Simulation summary

According to HSE06 on r²SCAN geometries, Re-doped ZnO (P63mc, 2.78% of Zn sites substituted, 1.2×10²¹ cm⁻³) (neutral-dopant supercell, cell held at the pristine r2SCAN lattice, point symmetry 1 at the site, spin-orbit coupling omitted) (remark: not checked against measurements; another form is close in energy, and other methods may prefer it) has a theoretical mean energy of the second-lowest majority-spin in-gap impurity band relative to the VBM of 1.30 eV, a theoretical lower band edge of the next-to-lowest majority-spin impurity band in the gap, above E_V of 1.14 eV, a theoretical top edge of the second-lowest spin-majority impurity band in the band gap relative to the valence band maximum of 1.40 eV, a filling of the second-lowest spin-majority impurity band within the gap of 100 %, a percentage of the second-lowest majority-spin gap impurity band residing on the Re atom of 59 % and a site-projected weight on the neighbors of Re (second in-gap impurity band from the bottom, majority spin) of 24 %.
According to transition-state theory on RPBE with PBEsol's prefactor, one Ag adatom at the A step of Zr(0001), the step with a square microfacet (remark: the same calculation in r2SCAN+rVV10 missed its lab check on barriers; the program warned about an electronic state; the slab's magnetism may be an artefact) has a ledge-diffusion hop rate per path along the step bottom at 25 °C of 1.5e+08 s⁻¹, a ledge-diffusion hop rate per path along the step bottom at 100 °C of 1.1e+09 s⁻¹, a ledge-diffusion hop rate per path along the step bottom at 250 °C of 9.3e+09 s⁻¹ and a ledge-diffusion hop rate per path along the step bottom at 400 °C of 3.1e+10 s⁻¹.
According to PBE0-D3(BJ)//ωB97X-D3(BJ), the gas-phase dissociative electron attachment e⁻ + LaCl2(NEt2) → LaCl2⁻ + NEt2 (remark: not checked against measurements) has a thermochemical threshold at 0 K of 2.48 eV.
At the harmonic transition-state theory on r²SCAN+rVV10//rev-vdW-DF2 level, the reaction HfF4* + SiH3* → HfF3* + SiH3F* on Si-terminated HfSi(210) (axes b < c < a) (remark: the same calculation in rev-vdW-DF2 missed its lab check on barriers) shows a log10 of the forward rate constant in s⁻¹ at 200 °C, per site at unit coverages of 1.9, a log10 of the forward rate constant in s⁻¹ at 300 °C, per site at unit coverages of 3.8, a log10 of the forward rate constant in s⁻¹ at 400 °C, per site at unit coverages of 5.2 and a log10 of the site-normalized backward rate constant in s⁻¹ at unit coverages, 300 °C of 10.3.
According to PBEsol, the band of the bend of OH bonded to two Hf (the 4th highest in wavenumber of 5 such; one mode per cell) at the reacting site before the step O-H* + RuCp2 → O-Ru(C5H5)* + CpH on hydroxylated monoclinic HfO2(-111), with 2.3 terminal OH and 2.3 bridging OH per nm² (1.3 nm² cell) (remark: not checked against measurements; rough, from few k-points) has an IR intensity per cell summed over both in-plane directions of 62 km/mol.
At the LDA level, Hf0.5Zr0.5O2:Lu (Pca2₁, 6.25% cation-site substitution, 1.56% of O sites vacant for charge balance) (film constrained in plane to the (111) net of the polar phase, biaxially strained by -2%, own lowest-energy orientation, alloy modeled by one Hf15Zr15Lu2O63 SQS) (remark: not checked against measurements) shows a total energy difference with respect to the Pca2_1 ferroelectric film of -0.7 meV per formula unit.
At the r2SCAN level, a freestanding (001) thin film (t = 1.34 nm) of orthorhombic Cu3Al [Pmmn] (12-layer slab, symmetric Al/Cu termination with the cut plane 0.77 Å above the nearest Cu layer beneath it, a shorter than b, T = 300 K, transport along [010]) (remark: not checked against measurements) shows a width-normalised Sharvin conductance G_Sh/W of 13.2 G₀/nm, a ballistic conductance normalised to cross-sectional area of 0.760 ×10¹⁵ S/m², a specific ballistic conductance (G/A) divided by its bulk value of 0.807 and a fraction of bulk conductivity at the same constant scattering time of 0.721.
According to rev-vdW-DF2 on r²SCAN+rVV10 geometries, the reaction Si-O + HCl → Si-Cl + H-O of one molecule with one Si-O bond in a-SiOₓ (x = 1.75, Si40O70 model) (representative scissile bond of 1.63 Å, attacked Si center 4-fold coordinated by O, departing O 2-fold by Si with a bond angle of 137°) (remark: barely checked against measurements; the glass is a bond-switching model; probably about 0.2 eV too low, to judge by coupled cluster on molecules) has a ΔE‡ (relative to the separated gas molecule and glass) of 1.43 eV and an activation energy relative to the molecule's lowest-energy state next to the bond of 1.60 eV.
According to RPBE//rev-vdW-DF2, the reaction Mo(N(CH3)2)4* → Mo(N(CH3)2)3* + N(CH3)2* on Si-terminated tetragonal MoSi2(112) precovered with 1.2 N(CH3)2 per nm² (slab area 1.65 × 10⁻¹⁴ cm² per cell) (remark: this method puts whole depositions too far uphill) has an energy of reaction with all species adsorbed separately of -2.73 eV.
According to HSE06 on r²SCAN geometries, an O atom (bonded to 3 Ga; to 2 Ga without the defect; 3.96 Å from the defect) at interstitial H (charge +1; as a hydroxyl; nearest metals Ga at 2.4 Å, Ga at 2.5 Å, Ga at 2.9 Å, In at 3.0 Å and Ga at 3.1 Å) in non-crystalline In-Ga oxide of metal composition In:Ga = 1:5 (remark: such values missed their lab check; a learned potential made the glass; includes a lasting rearrangement of the glass) has a ¹⁷O quadrupolar coupling constant C_Q of 5.59 MHz.
At the PBEsol on r²SCAN+rVV10 geometries level, a free-standing (001) film of 6 cation layers cut from monoclinic (P21/c) HfO2 (2×1 cell, bare, doped with 2 Dy for Hf and 1 O vacancy per 53 Å² cell, dopants in the middle layers) (remark: not checked against measurements) shows a solution energy per Dy, taking up bixbyite Dy2O3 and giving off monoclinic HfO2 of 0.771 eV per Dy and an absolute change on doping in the vacuum-level difference between the two faces of 0.43 eV.
At the PBEsol level, La on Zr's site in a stack of amorphous ZrO2 between TiN(001) electrodes with 5.2 more O per nm² (2.7 Å from the electrode's outer plane at interface 1, at a site bonded to 1 N + 6 O, 8.6×10¹³ per cm²) (remark: one site in one model; only its sign was checked against measurements) shows a shift of the metal/oxide barrier for electrons (positive toward higher effective work function) of 0.07 eV.